First-principles data

Q: What does HSE06 ΔSCF give for a Si atom (bonded to 1 H at 1.81 Å and 3 C at 1.84 to 1.86 Å; bonded to the added H; 5.9 Å into the 4H-SiC from the interface at the Si face (0001) of 4H-SiC) at interstitial H (charge +1; 4.5 Å into the 4H-SiC from the interface at the Si face (0001) of 4H-SiC) in a stack of SiO2 on 4H-SiC(0001) and (000-1) (model 3) (remark: atoms' shifts narrowly missed their lab check; one small model of the interface; the frozen core made Si's shifts 12% too large in test molecules)?
A: The Si 2p XPS peak shift toward higher binding energy relative to the mean line inside defect-free 4H-SiC is 1.09 eV.

Q: What does r²SCAN ΔSCF on HSE06 geometries give for a Si atom (bonded to 4 Si at 2.36 to 2.42 Å; 2.4 Å from the defect's centre; 1.5 Å into the Si from the interface) at a Si vacancy (charge -1; spin moment 1 μB; 0.9 Å into the Si from the interface) in a stack of SiO2 on Si(111) (remark: atoms' shifts narrowly missed their lab check; one small model of the interface; the mean of any spin-split line; the carrier is trapped on other atoms nearby; the frozen core made Si's shifts 12% too large in test molecules)?
A: The ΔBE(Si 2p) vs. the interior mean of defect-free Si is -0.51 eV.

Q: What does HSE06 ΔSCF give for an added Si atom (bonded to 3 N at 1.77 to 1.81 Å; 0.8 Å into the GaN from the interface at the Ga face (0001) of GaN) at a Ga dangling bond (backed by three N) with Si in place of the Ga (charge +1; spin moment 1 μB; 0.8 Å into the GaN from the interface at the Ga face (0001) of GaN) in a stack of SiO2/GaN system (polar GaN orientations) (remark: atoms' shifts narrowly missed their lab check; one small model of the interface; the mean of any spin-split line; the frozen core made Si's shifts 12% too large in test molecules; includes this model's interface dipole)?
A: The Si 2p core-level shift with respect to the mean binding energy in the interior of a-SiO2 without the defect is -0.63 eV.

Task: estimate the PBEsol ΔSCF on HSE06 geometries result for a Si atom (bonded to 4 O at 1.62 to 1.64 Å; 2.8 Å from the defect's centre; 3.7 Å into the amorphous SiO2 from the other interface) at an O vacancy (charge +2; 5.1 Å into the amorphous SiO2 from the interface) in a stack of SiO2/Si3N4 (remark: atoms' shifts narrowly missed their lab check; one small model of the interface; the frozen core made Si's shifts 12% too large in test molecules).
Answer: Si 2p chemical shift relative to the same atom in the absence of the defect 1.13 eV, Si 2p core-level shift in the initial-state approximation, with respect to the same atom in the absence of the defect 1.14 eV and contribution of final-state screening to the silicon 2p XPS shift compared with the same atom without the defect -0.01 eV